Simulation summary

MoNi9Zn2(001) surface (P4/mmm); r2SCAN; surface energy per unit area: 2.19 J/m^2
Ti2Sn3 (Cmce), (010) surface; r2SCAN; surface energy per unit area: 1.15 J/m^2
Sr2SiTe2Se2 (P21/m), (10-1) surface; r2SCAN; surface energy per unit area: 0.22 J/m^2
barite (barium sulphate), (001) facet; r2SCAN; surface energy per unit area: 0.41 J/m^2